Computed values

When perovskite BaTiO3 with 1 Zn_Ti and 2 Nb_Ti substitutions in 8 formula units (lowest-energy ordering found, stress-free Cm structure, pseudocubic setting with a ≤ b ≤ c, clamped single-domain response at 0 K) is calculated with DFT-LDA (remark: the same calculation in r2SCAN+rVV10 missed its lab check; the cell is polar, so this may be a frozen ferroelectric's response), the dielectric constant along c between fields of ±1 MV/cm is 87.2, the induced polarization P_ind at E = 1 MV/cm (along c, stiffer polarity) is 6.55 μC cm⁻², the W_st at 1 MV/cm (along c, stiffer sense) is 3.00 J/cm³, the field-induced polarization at 1 MV/cm along c (softer field polarity) is 8.72 μC cm⁻² and the W_st at 1 MV/cm (field along the softer of ±c) is 4.27 J/cm³.